Compound	Theory	Remark	Total energy with respect to the I4̄m2 structure [meV per atom]
wurtzite SiGe	LDA	doubtful: it includes the strain energy of another functional's geometry	10.37